DFT results

Q: What does PBEsol+D3 give for Ga4BAs5 [I-4m2] (+2% strain along [100], no Poisson relaxation)?
A: The calculated bandgap is 0.37 eV.

Task: estimate the GW (G₀W₀@r²SCAN) result for fergusonite YNbO4 [C2/c].
Answer: calculated bandgap 5.45 eV
In the lab, it shows an optical gap of 4.3 eV (luminescence excitation spectrum).

Q: What does LC-ωPBE give for B4CO4 [I-4] (P = 10 GPa)?
A: The calculated bandgap is 12.65 eV.

Q: What does HSE give for In3P2As [P-3m1] (-0.5% uniaxial strain along [0001])?
A: The calculated bandgap is 0.00 eV.

Task: estimate the HSE result for Sn3NO4F3 [R3].
Answer: calculated bandgap 2.68 eV

Task: estimate the r²SCAN+SOC result for Al7P5Sb2 [R3m].
Answer: calculated bandgap 0.26 eV

Task: estimate the HSE result for Ga3AsN2 [Cmc2_1].
Answer: calculated bandgap 2.33 eV

Task: estimate the M06-SX result for AlGa2SbO7 [Cm].
Answer: calculated bandgap 4.11 eV

Task: estimate the M06-2X result for BaSr2Tl3S3Cl3 [Cm] (+1% biaxial strain in the (001) plane).
Answer: calculated bandgap 5.31 eV

Task: estimate the r²SCAN+rVV10 result for Sn2TiS6 [C2/m] (fixed Sn2TiSe6 cell).
Answer: calculated bandgap 0.54 eV

Task: estimate the HSE result for RuAgZn2 [P4/mmm].
Answer: calculated bandgap 0.00 eV

Q: What does LDA give for Sc2V2O7 [C2/m] (remark: doubtful: the gap is so narrow that the bands may be crossed or inverted)?
A: The calculated bandgap is 0.11 eV.

Task: estimate the HSE result for Al4Sn [I4/m].
Answer: calculated bandgap 0.00 eV

Task: estimate the GGA-PBEsol result for Sr2Ir2AlSi [P4mm] ((001) plane strained biaxially by -1.5%).
Answer: calculated bandgap 0.00 eV

Task: estimate the HSE result for HfPd3Zn2 [P4/mmm].
Answer: calculated bandgap 0.00 eV

Task: estimate the r²SCANh+SOC result for In2SnI4 [C2/m] (P = 0.5 GPa).
Answer: calculated bandgap 1.49 eV